DFT results

Q: What does HSE06 hybrid DFT give for C_O + H near the interface of amorphous Al<sub>2</sub>O<sub>3</sub> on amorphous In<sub>3</sub>GaZn<sub>2</sub>O<sub>8</sub> (2.3 Å into the amorphous In3GaZn2O8 from interface 1) (remark: one site in one model; one charge is only metastable; the glass itself may hold the carrier; includes a wider rearrangement of the stack; its depth differs with its charge; this method missed its lab check)?
A: The trap energy E<sub>T</sub> − E<sub>V</sub> for the +1/0 transition, with respect to the a-In<sub>3</sub>GaZn<sub>2</sub>O<sub>8</sub> valence band is 2.75 eV.

Q: What does TASK give for Si on Hf's site near the interface of amorphous HfO2 on amorphous In3GaZn2O8 (2.5 Å into the amorphous HfO2 from interface 1, at a site bonded to 8 O) (remark: one site in one model; one charge is only metastable; the glass itself may hold the carrier; not converged with the cell's size; the same calculation in HSE06 missed its lab check)?
A: The trap energy E<sub>T</sub> − E<sub>V</sub> for the +1/0 transition, with respect to the a-In<sub>3</sub>GaZn<sub>2</sub>O<sub>8</sub> valence band is -0.19 eV.